DFT results

| Compound | Theory | Phonon energy below which half of the resistivity at 77 K lies [meV] |
|---|---|---|
| L12 Zr3Al | DFT (r2SCAN) | 16 |